Computed values

| Formula | Space group | Case | Theory | Remark | Result | experimental value |
|---|---|---|---|---|---|---|
| trigonal CaInGaF6 | P312 | indium-site magnesium (Mg_{In}), dopant: Mg, 25% | r2SCAN | doubtful: the result may have an error that comes from the set-up or the analysis | highest spin magnetic moment among all atomic sites 0.170 Bohr magnetons | - |
| monoclinic NbMo5W | Pm | - | r2SCAN | - | N(E) within ~0.4 eV of EF 0.497 states/eV per atom; excess enthalpy over a mechanical mixture of R-3m NbMo6 and R-3m NbW6 3.766 meV per atom | - |
| orthorhombic Ga2Se3 | - | neutral interstitial selenium (Se_{i}), 45 atoms per supercell | DD-PBE0 | - | computed largest spacing between adjacent energy levels near the Fermi level 0.906 eV; computed gap between the highest occupied and lowest unoccupied levels 0.906 eV | undoped Ga2Se3 (β, Cc): band gap 1.98 eV (300 K, electrical) |
| monoclinic Nb6Mo5Ge | C2/m | neutral niobium vacancy (V_{Nb}) (next to 1 Ge, 7 Mo and 6 Nb), 24 atoms per supercell | PBEsol | - | N(E) within ~0.4 eV of EF 0.765 states/eV per atom | - |
| tetragonal Zr2IrNi3Si4 | P-4m2 | neutral iridium vacancy (V_{Ir}), 40 atoms per supercell | PBEsol | - | N(E) within ~0.4 eV of EF 0.398 states/eV per atom | - |
| Y3FeAl3Sn2 | P-62m | neutral Fe-on-Sn antisite, 27-atom cell | SOGGA | - | N(E) within ~0.4 eV of EF 0.817 states/eV per atom; spin polarization ratio near the Fermi energy -45.54 % | - |
| monoclinic Ag4Al7(001) | C2/m | d_slab = 13.1 Å | HSE12s | - | work function φ 4.3 eV | - |
| monoclinic WAs2 | C2/m | tungsten-site zinc (Zn_{W}), 1-in-12 replacement | MACE-MPA-0 (machine-learned potential) | - | substitution energy 1.1 eV | - |